Formula, System, Method, Reacting Si-N distance at the transition state [Å], Reacting Hf-O distance at the transition state [Å], Reacting Si-O distance at the transition state [Å], Reacting Hf-N distance at the transition state [Å]
native copper oxide modeled as Cu2O(100) with 5.6 bridging OH nm⁻², "reaction O-[C4H12NSi]* + Hf(NMe2)4 → O-Hf(NMe2)3* + [C4H12NSi]NMe2 (Hf(NMe2)4 = tetrakis(dimethylamido)hafnium) at a full inhibitor layer of bis(dimethylamino)dimethylsilane (bound by SiMe2(NMe2)2 + H* → SiC4H12N* + C2H7N; 1.4 per nm²), less one molecule per cell,, slab cell with a surface area of 1.43 nm²", r2SCAN+rVV10, 2.50, 2.19, 1.65, 2.16